Task: estimate the r²SCAN+rVV10 result for one Xe atom in a-SiBCN (8 at.% H, Si₂₈B₂₄N₅₄C₈H₁₀ supercell) (at one cell's bottleneck, centred 1.73 Å from the nearest atom of the undisturbed glass, closest contact Xe to H 2.35 Å) (remark: not checked against measurements; the glass is a bond-switching model; bonds of the glass change; what the saddle joins is unconfirmed; a structure isn't fully relaxed; the barrier is only a lower bound for its path; one of the path's saddles is unconfirmed, so the barrier may be too low; counted from a lower form of the glass).
Answer: ETS − E_min for diffusion (TS: highest point of the easiest path through the glass, min: lowest-energy site) 5.87 eV